Simulation summary

At the HSE06 level, Ir substituting for Ta in M'-YTaO4 in P2/c (1 in 4) shows a lattice constant a of 5.095 Å, a lattice constant b of 5.519 Å, a lattice constant c of 5.296 Å, a mean distance from the doped site to its 6 nearest neighbours of 1.973 Å and a change in volume per atom of 0.562 %.
At the PBEsol level, ZrCoBC in P4/nmm shows an energy of formation of -0.69 eV/atom.